Within r²SCAN, Ag₂SnTiTe₄ (space group Fmm2, no. 42) is found to have a formation energy per atom of -0.31 eV/atom.